First-principles data

According to RPBE, ScGa2BP4 [No. 6] (at 4 GPa) has an electron effective mass m* of 0.52 m_e.
At the DFT-r2SCAN level, ordered Hf0.5Zr0.5SnO4 [No. 89] shows an electron effective mass m* of 0.47 m_e.
At the WC level, lanthanum lutetium oxide [No. 156] shows an electron effective mass m* of 1.11 m_e.
According to DFT (LDA), tantala [No. 12] (-1.5% biaxial strain in the (001) plane, other dimensions held) has an electron effective mass m* of 0.42 m_e.
At the PBE+D3(BJ) level, Zn2SO4 [No. 13] (+1.5% biaxial strain in the (001) plane) shows an electron effective mass m* of 0.39 m_e.
According to r2SCAN+rVV10, ordered Ge0.9Si0.1 [No. 160] (remark: doubtful) has an electron effective mass m* of 0.05 m_e.
At the DFT-PBEsol level, ordered CdIn0.5Al1.5O4 [No. 8] (+1.5% biaxial strain in the (001) plane) shows an electron effective mass m* of 0.25 m_e.
At the DFT-PBEsol level, In2GeHfO7 [No. 8] (-1.5% biaxial strain in the (001) plane) shows an electron effective mass m* of 0.37 m_e.
According to DFT-PBE, Ag2PbO2 [C2/c] (-3% uniaxial strain along [100]) has an electron effective mass m* of 0.56 m_e.
At the SCAN level, Mg7SeSTe5 [Cm] shows an electron effective mass m* of 0.22 m_e.
At the DFT (LDA) level, HfSnO4 [Pmmm] shows an electron effective mass m* of 0.30 m_e.
According to rev-vdW-DF2, HfSi5C6 [R3] has an electron effective mass m* of 0.45 m_e.
At the DFT (LDA) level, CdMnS2 [No. 8] shows an electron effective mass m* of 0.24 m_e.
At the DFT-PBEsol level, baddeleyite-type TiO2 [P21/c] shows an electron effective mass m* of 1.80 m_e. As measured, TiO2 (anatase, I41/amd) has an electron mass of 1 m_e (smallest effective mass, slightly oxygen-deficient).
At the PBE+D3 level, ordered Mg0.5Zn0.5O [No. 156] (-1.5% uniaxial strain along [0001]) shows an electron effective mass m* of 0.27 m_e.
At the DFT-PBEsol level, Cs2LiGaCl6 [No. 123] shows an electron effective mass m* of 0.62 m_e.
According to DFT-PBE, ordered Sc0.75In0.25N [No. 65] (-1% uniaxial strain along [001]) has an electron effective mass m* of 0.30 m_e.
According to DFT-PBEsol, silver thiophosphate [No. 31] (+3.6% biaxial strain in the (001) plane, other dimensions held) has an electron effective mass m* of 0.18 m_e.
According to DFT-PBEsol, ordered In0.75Al0.25N [No. 6] (+2% uniaxial strain along [100]) (remark: doubtful: the gap is so narrow that the bands may be inverted) has an electron effective mass m* of 0.05 m_e.
At the WC level, In5AlP6 [No. 115] (+1.2% uniaxial strain along [001]) shows an electron effective mass m* of 0.06 m_e.
According to DFT-PBE, ZnPtO3 [No. 63] (at 6 GPa) has an electron effective mass m* of 0.95 m_e.
At the vdW-DF-C09 level, ordered Cs0.5Li0.5NbO3 [No. 160] shows an electron effective mass m* of 1.43 m_e.
According to DFT-PBE, Pb3ZrTi2O9 [No. 99] (+0.8% uniaxial strain along [001]) has an electron effective mass m* of 1.00 m_e.
At the DFT-PBEsol level, ordered LiTa0.5Nb0.5O3 [No. 5] (+1% biaxial strain in the (100) plane) shows an electron effective mass m* of 2.30 m_e.